Boltzmann equation in PET-OMat, on a structure that the potential relaxed and DFT didn't, with Al's mass set to 45 predicts that IrAl₂O₆ (P4₂/mnm) (temperature: 300, mass of: Al, mass: 45.0) has an average phonon linewidth-to-frequency ratio at 300 K from the Boltzmann transport equation using a machine-learned potential with the mass of one element altered of 0.92 %, a wave-like tunneling fraction of κ_L at 300 K from the Boltzmann transport equation with a machine learning potential and one element's atomic mass altered of 1.05 %, a 4ph share of the total scattering rate of heat-carrying phonons at 300 K (phonon BTE with an ML potential, mass substitution on one element) of 3.4 % and a mean free path Λ_50 at which the normalized cumulative κ_lat reaches 0.5 (BTE with an ML potential, one element's mass modified, T = 300 K) of 84.1 nm.
Boltzmann equation in PET-OMat, on a structure that the potential relaxed and DFT didn't, with Co's mass set to 100 predicts that CoPt3O6 (Cmmm) (temperature: 300, mass of: Co, mass: 100.0) has an average phonon linewidth-to-frequency ratio at 300 K from the Boltzmann transport equation using a machine-learned potential with the mass of one element altered of 0.64 %, a wave-like tunneling fraction of κ_L at 300 K from the Boltzmann transport equation with a machine learning potential and one element's atomic mass altered of 0.57 %, a 4ph share of the total scattering rate of heat-carrying phonons at 300 K (phonon BTE with an ML potential, mass substitution on one element) of 6.1 % and a mean free path Λ_50 at which the normalized cumulative κ_lat reaches 0.5 (BTE with an ML potential, one element's mass modified, T = 300 K) of 123.3 nm.